Computed values

Compound & Theory & Remark & p-type SBH [eV] \\
\hline
Nb3W/a-SiO2 & r2SCAN with HSE06 band edges & a learned potential made the glass; doubtful & 5.32 \\
Sr3Au/a-ZrO2 & r2SCAN with HSE06 band edges & a learned potential made the glass; doubtful & 4.42 \\